With PBEsol, we obtain for the point defect As<sub>Pd</sub> (q = 0) (12-fold site) in PtPd<sub>5</sub>As (platinum palladium arsenide) (space group P4/mmm) (28-atom host supercell) an electronic density of states near the Fermi level (within about 0.4 eV) of 0.733 states/eV per atom.
With PBEsol, we obtain for the point defect Zn<sub>Si</sub> in Mg<sub>2</sub>LaSi<sub>2</sub> (magnesium lanthanum silicide) (space group P4/mmm) (substitution level 1/16) an electronic density of states near the Fermi level (within about 0.4 eV) of 0.349 states/eV per atom.
With r2SCAN, we obtain for a (110) slab of Zr-Pt-Cu compound Zr<sub>4</sub>PtCu (space group P4/mmm) (film 7.0 angstroms in thickness) an electronic density of states near the Fermi level (within about 0.2 eV) of 1.217 states/eV per atom.
Calculations on the (010) surface of Ti3In2Se6 (space group C2/m) (5.3 Å film) with GAM yield an electronic density of states near the Fermi level (within about 0.2 eV) of 0.602 states/eV per atom.
Calculations on the point defect Sn<sub>Ta</sub> in monoclinic lanthanum tantalate (25% Sn-doped) with LDA yield a net spin magnetic moment per cell of 0.984 μB and a maximum spin magnetic moment on a single atom of 0.137 μB.
With HSE06, we obtain for the (10-10) surface of Pt3Bi4Te2 (space group P31m) (6.1 Å film) an electron work function of 4.6 eV.
Calculations on a sheet of Zr2TaS6 (space group C2/m) (2 layers) with r2SCAN+D3(BJ) (remark: doubtful) yield an electron work function of 5.3 eV.
Calculations on a (010) slab of ordered Cd<sub>0.75</sub>Hg<sub>0.25</sub>S<sub>0.75</sub>Se<sub>0.25</sub> (space group Cm) (film 4.2 angstroms in thickness) with r2SCAN+D4 yield an EA of 3.8 eV.
With r2SCAN, we obtain for Ti<sub>3</sub>WO<sub>8</sub> (titanium tungsten oxide) (space group P2) a V/N of 11 Å3/atom.
With PBEsol+DMFT, we obtain for a neutral Fe vacancy (site 2 of 3) in Ti4Fe3Pd (space group P4/mmm) (32-atom cell) a largest local d moment surviving at long times in the paramagnet of 0.496 μB and a largest instantaneous d-shell moment m<sub>inst</sub> of 1.805 μB.
Experiment gives bulk InAs (F-43m) a band gap of 0.35 eV (298 K). Calculations on a (001) slab of indium arsenide (space group P4<sub>2</sub>/mnm) (film 8.6 angstroms in thickness) with r2SCAN yield a calculated bandgap of 1.0 eV.
With MACE-MPA-0 (machine-learned potential), we obtain for a (110) slab of CaSbO<sub>4</sub> (space group P-1) (film 11.4 angstroms in thickness) a γ<sub>surf</sub> of 0.7 J/m2.
With PBEsol, we obtain for a (001) slab of Mg-Pd-Ga compound Mg<sub>3</sub>Pd<sub>3</sub>Ga<sub>2</sub> (space group Cmcm) (film 13.1 angstroms in thickness) an electron work function of 4.4 eV.
With r2SCAN, we obtain for the point defect Ti<sub>Ge</sub> in Ge<sub>2</sub>N<sub>2</sub>O (space group Cm) (substitution level 1/12) a substitution energy of -3.2 eV.
With SevenNet-l3i5+D3(BJ) (machine-learned potential), we obtain for Rb<sub>2</sub>LiRhBr<sub>6</sub> (rubidium lithium rhodium bromide) (space group P-3m1) an elastic stiffness c44 of 0.98 GPa, an isotropic Poisson ratio (VRH) of 0.369, a longitudinal wave velocity of the polycrystalline aggregate of 2.174 km s⁻¹, an aggregate shear-wave velocity V<sub>S</sub> of 0.990 km s⁻¹ and an elastic Debye temperature θ<sub>D</sub> of 108.3 K.
Calculations on Cu<sub>3</sub>Al<sub>2</sub>GaTe<sub>6</sub> (copper aluminum gallium telluride) (space group P31m) with PET-OMat-S (machine-learned potential) yield a modulus of rigidity (Hill average) of 18.37 GPa, a Young's modulus E in the Hill approximation of 48.62 GPa, a max. Γ phonon freq. (computed cell) of 331.1 1/cm, an enthalpy of mixing ΔH<sub>mix</sub> from the P3m1 end members CuGaTe<sub>2</sub> and CuAlTe<sub>2</sub> of -2.272 meV per atom, an isotropic Poisson ratio (VRH) of 0.323 and a longitudinal wave velocity of the polycrystalline aggregate of 3.650 km s⁻¹.